Computed values

crystal  symmetry  theory  result  experiment
BaBi$_2$F$_{11}$  Ibam, orthorhombic  r²SCAN  average atomic basin volume of barium from Bader analysis 24.3 Å³; average atomic basin volume of bismuth from Bader analysis 12.7 Å³; average atomic basin volume of fluorine from Bader analysis 16.1 Å³  -
La2S3  Pnma  GW (G0W0 from r2SCAN)  theoretical E$_g$ 2.06 eV  La2S3 (phase not stated): band gap 2.8 eV
Pt$_5$Zn$_2$Si  Pbam, orthorhombic  r²SCAN  atomic volume 14.4 A^3/atom  -
CsRbAuF$_6$  Cm, monoclinic  r²SCAN  5p orbital population per Cs atom (occupied states) 5.9; normalized first moment of the occupied Cs 5p projected density of states about the VBM -5.57 eV; 4p orbital population per Rb atom (occupied states) 6.0; normalized first moment of the occupied Rb 4p projected density of states about the VBM -8.56 eV; 5d orbital population per Au atom (occupied states) 8.3; normalized first moment of the occupied Au 5d projected density of states about the VBM -4.83 eV  -
CeLuCu$_2$O$_2$S$_2$  P4mm, tetragonal  HSE  theoretical E$_g$ 2.33 eV  -
AgCrF$_6$  P-1, triclinic  r2SCAN+U+rVV10  conduction-band effective mass 5.60 m_0  -
K$_3$H$_5$P$_4$O$_{14}$  C2/c, monoclinic  r²SCAN  conduction-band effective mass 0.53 m_0  -
U$_2$Ir$_3$Si$_5$  Ibam, orthorhombic  r²SCAN  6d orbital population per U atom (occupied states) 2.8; band center ε_6d − E$_F$ of occupied U states -3.61 eV; 5f orbital population per U atom (occupied states) 3.0; band center ε_5f − E$_F$ of occupied U states -0.69 eV; 5d orbital population per Ir atom (occupied states) 8.0; band center ε_5d − E$_F$ of occupied Ir states -3.82 eV  -